- clean (001)-oriented C54 TiSi2 surface, surface Ti atom (bonded to 7 Si, and to O of the adsorbate; 0.1 Å below the adsorbate-free surface's top heavy atom; one of 2 alike) beside reacted SO2 (split into 2 × O (on Si and Ti) and S (on Si and Ti)), coverage 0.64 × 10¹⁴ cm⁻²: RPBE ΔSCF on r2SCAN+rVV10 geometries (remark: its lab check passed, but had no case like this; the thin slab distorts; the surface is metastable, as it has a lower form; its calibration, in a metal, may not carry over; other products may be lower) core-level Ti 2p3/2 binding energy (from the Fermi level, calibrated to one measured line) 453.85 eV